First-principles data

crystal  symmetry  theory  average electron effective mass [m0]
H₃LaPd₂  #9  r2SCAN  0.67
Br₆CsNa₂Sb  #146  r²SCAN+rVV10  11.00